Computed values

Within DFT-r2SCAN, the GeLaPt2Si(010) surface (Pmm2, #25) (10.8 Å film) is found to have a work function of 4.0 eV.